{"compound": "HNRa", "space_group": "No. 107", "method": "DFT-PBEsol", "E_form [eV per atom]": -0.5}